| formula | case | theory | mean static permittivity (at fixed strain) | lowest principal static permittivity (at fixed strain) | middle principal static permittivity (at fixed strain) | highest principal static permittivity (at fixed strain) |
|---|---|---|---|---|---|---|
| monoclinic (P21/c) Hf0.5Zr0.5O2 with Se on 6.25% of the anion sites | stress-free, one quasi-random Hf16Zr16O60Se4 cell | DFT (PBEsol) | 23.0 | 18.5 | 25.0 | 25.6 |